Task: estimate the r²SCAN result for TlClO3 (thallous chlorate) [R3m].
Answer: refractive indices for light polarised (across c) 1.839 and refractive indices for light polarised (along c) 1.707

Task: estimate the r²SCAN result for CuInAl4Se8 [C2] (at 600 K).
Answer: frequency below which heat is carried (50%) 33 cm-1 and frequency below which heat is carried (90%) 56 cm-1

Task: estimate the r²SCAN result for Li2CuO2 (dilithium cuprate) [Immm].
Answer: nearest neighbours (Li–O) 1.93 Å and nearest neighbours (Cu–O) 1.95 Å

Q: What does r²SCAN give for MgSiAsP [Cc]?
A: The Frohlich coupling (hole) is 0.28 and the Frohlich coupling (electron) is 0.26.

Q: What does r²SCAN give for SnNb2O6 [R3m]?
A: The formation energy is -2.56 eV/atom.

Q: What does r2SCAN+SOC give for mobile holes (h⁺) in CaAuP [P63/mmc] (remark: The undoped crystal's own electrons and holes change the coefficient by 10 μV/K or more up to 10²⁰ per cm³ at 300 K, up to 10²⁰ at 600 K and up to 10²⁰ at 900 K, and the second set's often at heavier doping and lower temperature too. Those values, of which some even have their sign reversed, hang on the overlap, and on giving electrons and holes the same relaxation time. r2SCAN can close a real gap)?
A: The Seebeck coefficient at 600 K (doping 1e+18 per cm³) is -27 μV/K, the Seebeck coefficient at 600 K (doping 1e+19 per cm³) is -25 μV/K, the Seebeck coefficient at 600 K (doping 1e+20 per cm³) is -7 μV/K and the Seebeck coefficient at 600 K (doping 1e+21 per cm³) is 36 μV/K.

Q: What does r2SCAN+rVV10 give for Sr2ZnBiAs [P21/m]?
A: The rms displacement along one axis at 0 K (Sr) is 0.048 Å, the rms displacement along one axis at 0 K (Zn) is 0.051 Å, the rms displacement along one axis at 0 K (Bi) is 0.038 Å and the rms displacement along one axis at 0 K (As) is 0.045 Å.

Q: What does r²SCAN give for PdP2O7 [P21/c] (at 300 K)?
A: The lattice thermal conductivity (a) is 6.0 W/(m K), the lattice thermal conductivity (b) is 5.7 W/(m K) and the lattice thermal conductivity (c) is 8.7 W/(m K).

Task: estimate the r²SCAN result for V4Al23 [P63/mmc] (at 300 K) (remark: metallic, and in good metals electrons carry most of the heat; the lattice part leaves out scattering by electrons, so may be too high).
Answer: lattice thermal conductivity 3.8 W/(m K), isotopically pure lattice thermal conductivity 3.8 W/(m K), lattice thermal conductivity in 100 nm grains 2.9 W/(m K), lattice thermal diffusivity 1.7 mm²/s, isochoric heat capacity 2.31 MJ/(m³ K) and heat capacity weighted anharmonic linewidth percent of frequency 1.2

Q: What does r²SCAN give for Gd3NbO7 [Pnma] (at 300 K)?
A: The lattice thermal conductivity within one 100 nm grain (a) is 2.1 W/(m K), the lattice thermal conductivity within one 100 nm grain (b) is 1.8 W/(m K) and the lattice thermal conductivity within one 100 nm grain (c) is 1.5 W/(m K).

Task: estimate the HSE06+SOC result for electron carriers in ordered Mg0.5Hg0.5Se [P3m1].
Answer: Seebeck coefficient at 900 K (doping 1e+18 per cm³) -358 μV/K and Seebeck coefficient at 900 K (doping 1e+19 per cm³) -177 μV/K

Task: estimate the r2SCAN+SOC result for Sr2Pt3O8 [C2/m] (remark: The undoped crystal's own electrons and holes change the coefficient by 10 μV/K or more up to 10¹⁸ per cm³ at 900 K, and the second set's often at heavier doping and lower temperature too. Those values hang on the gap, and on giving electrons and holes the same relaxation time. r2SCAN usually makes a gap too narrow. HSE06 gives these bands a gap of 2.90 eV).
Answer: undoped carriers of each sign (900 K) 9.5e+16 per cm³